GGA-PBE predicts that the In2GaAl3N6(10-10) surface in P31m, #157 (14.8 Å film) has a mean distance to the nearest neighbour of 1.930 Å, a distance between the film's outermost nuclei of 13.27 Å and a shortest distance between two atoms of 1.819 Å.